{"compound": "Sr2NbTiO6", "space_group": "P4/mmm", "system": "-3% biaxial strain in the (110) plane", "method": "DFT-PBEsol", "strain component in the direction normal to (110) [%]": 2.333}
{"compound": "titanium niobium nitride (TiNbN₂)", "space_group": "P4/mmm", "system": "biaxial ε_∥ = +1.6%, (110) plane", "method": "DFT-r2SCAN", "strain component in the direction normal to (110) [%]": -0.585}
{"compound": "SrAl₄ intermetallic", "space_group": "I4/mmm", "system": "biaxial ε_∥ = +1.5%, (110) plane", "method": "DFT-PBEsol", "strain component in the direction normal to (110) [%]": -0.870}
{"compound": "Co2Ni3Cu3", "space_group": "P4mm", "system": "+1% biaxial strain in the (110) plane", "method": "DFT-PBEsol", "strain component in the direction normal to (110) [%]": -1.360}